Computed values

| formula | space group | theory | remark | result |
|---|---|---|---|---|
| Zr2Be2Tl | Cmmm | r2SCAN meta-GGA | - | zirconium 4d density of states at the Fermi energy per eV per zirconium atom 0.78; thallium 6s density of states at the Fermi energy per eV per thallium atom 0.004; thallium 6p density of states at the Fermi energy per eV per thallium atom 0.26 |
| Ir2BaAsP | I4mm, tetragonal | r2SCAN meta-GGA | metallic, and in good metals electrons carry most of the heat | bulk-to-shear modulus ratio 1.95; longitudinal wave speed c_L 4.12 km s⁻¹; transverse sound velocity 2.28 km s⁻¹; v_m 2.54 km s⁻¹; Debye temperature T_D 275 K; minimum lattice thermal conductivity 0.64 W m-1 K-1 |